Ti2AlN [P63/mmc], K migration by the vacancy mechanism, on Al's site, paired with a vacancy of Al by r2SCAN -> Bader charge of K (in the lowest state) 0.45 e, magnetic moment of K (in the lowest state) 0 μB, relaxation volume (in the lowest state) 11.0 Å³, shortest K-Ti distance (in the lowest state) 2.49 Å, shortest K-Al distance (in the lowest state) 2.87 Å